{"compound": "SrTeF6(100) surface", "space_group": "C2/m", "system": "8.9 Å thick film", "method": "r2SCAN+D3(BJ)+SOC", "conduction band minimum below the vacuum level [eV]": 2.3}
{"compound": "EuCu2Si2", "space_group": "I4/mmm", "system": "(100) surface, 4.0 Å film", "method": "LDA (VWN)", "net magnetization [μB/atom]": 1.4}
{"compound": "Sc7AlN8", "space_group": "P2/m", "system": "C substituting for N (site 3 of 4), 1 in 16", "method": "MACE-MPA-0 (machine-learned potential)", "energy of substitution [eV]": 3.4}
{"compound": "CuFeSb(100) surface", "space_group": "P4/nmm", "system": "5.8 Å thick film", "method": "HSE06", "work function Φ [eV]": 4.4}
{"compound": "Ni3In", "space_group": "Pm-3m", "system": "As substituting for In, 1 in 8", "method": "PBEsol", "D(E) averaged from about 0.4 eV below to about 0.4 eV above EF [states/eV per atom]": 1.109, "degree of spin polarisation around EF [%]": -20.62, "total magnetic moment per cell [μB]": 4.269, "highest spin moment of any atom [μB]": 0.200}
{"compound": "CaGe2O5", "space_group": "P-1", "system": "hafnium substituting for calcium, substituted fraction x = 1/4", "method": "r2SCAN", "theoretical largest energy gap near the Fermi level [eV]": 2.224, "theoretical HOMO-LUMO gap [eV]": 2.224}
{"compound": "Ni3Pt5Si4", "space_group": "I-42m", "method": "r2SCAN", "average volume per atom [A^3/atom]": 14}
{"compound": "TiMnCu4Ga2", "space_group": "P4/mmm", "system": "silver substituting for titanium, substituted fraction x = 1/4", "method": "r2SCAN", "energy of substitution [eV]": 1.5}
{"compound": "ScNbSi(100) surface", "space_group": "I4/mmm", "system": "7.7 Å thick film", "method": "PBEsol", "D(E) averaged from about 0.2 eV below to about 0.2 eV above EF [states/eV per atom]": 1.047}
{"compound": "Au3Sb2", "space_group": "Ibam", "system": "tin substituting for antimony, substituted fraction x = 1/12", "method": "PBEsol", "energy of substitution [eV]": -0.3}
{"compound": "hexagonal ditungsten trinitride", "system": "phosphorus substituting for nitrogen (3-fold site), substituted fraction x = 1/24", "method": "r2SCAN", "D(E) averaged from about 0.4 eV below to about 0.4 eV above EF [states/eV per atom]": 0.317}
{"compound": "In2BP3", "space_group": "I-4m2", "system": "(100) surface, 3.7 Å film", "method": "sX-LDA", "valence band maximum below the vacuum level [eV]": 5.0}
{"compound": "alpha-cristobalite BeF2", "space_group": "P41212", "system": "(001) surface, 8.3 Å film", "method": "WC", "theoretical minimum vertical band gap [eV]": 6.764}
{"compound": "SrSiAs2O8", "space_group": "C2/m", "method": "HSE06", "theoretical band gap [eV]": 5.6}
{"compound": "ordered Ba2.5Ca0.5Mg2", "space_group": "P4/mmm", "method": "PBEsol", "bulk modulus [GPa]": 16}
{"compound": "IrPt2CuAl8", "space_group": "C222", "system": "neutral platinum vacancy (next to 8 Al and 2 Cu), periodic cell with 36 atoms", "method": "r2SCAN", "average displacement of first-nearest-neighbor atoms away from the defect site [angstrom]": -0.082, "displacement d_max of the most displaced host atom [angstrom]": 0.164}
{"compound": "Hf3SiO8", "space_group": "P-43m", "system": "neutral oxygen vacancy (3-fold site), periodic cell with 48 atoms", "method": "HSE06", "theoretical largest energy gap near the Fermi level [eV]": 3.178, "theoretical HOMO-LUMO gap [eV]": 2.706}
{"compound": "Al2B2PSb3", "space_group": "P1", "method": "r2SCAN", "lattice constant a [angstrom]": 3.900, "cell parameter along the b axis [angstrom]": 6.872, "c lattice constant [angstrom]": 7.342, "mass density [g cm⁻³]": 4.578, "average nearest-neighbor distance [angstrom]": 2.277, "average distance between Sb and its 4 nearest neighbours [angstrom]": 2.471}
{"compound": "Sr2Ni3(10-10) surface", "space_group": "P-3m1", "system": "3.5 Å thick film", "method": "PBEsol", "work function Φ [eV]": 3.2}
{"compound": "BaMgZnGa2", "space_group": "I-4m2", "method": "PBEsol", "average volume per atom [A^3/atom]": 23}
{"compound": "ScWN3", "space_group": "P21/m", "method": "optB88-vdW", "remark": "doubtful: it includes the strain energy of another functional's geometry", "formation energy from the elements [eV/atom]": -1.4}
{"compound": "MgCd2S3", "space_group": "P-3m1", "system": "(10-10) surface, 6.5 Å film", "method": "PET-MAD-S 1.6+D3(BJ) (machine-learned potential)", "specific surface energy [J m-2]": 1.2}
{"compound": "Rb2CuBr3", "space_group": "Pnma", "system": "neutral bromine vacancy (site 2 of 3), 48-atom simulation cell, with respect to the elemental phases", "method": "r2SCAN", "remark": "doubtful: the cell, or its vacuum, may be too small for this result", "formation energy [eV]": 4.4}
{"compound": "HfZrCSi(110) surface", "space_group": "P4/mmm", "system": "5.0 Å thick film", "method": "PBEsol", "D(E) averaged from about 0.2 eV below to about 0.2 eV above EF [states/eV per atom]": 0.221}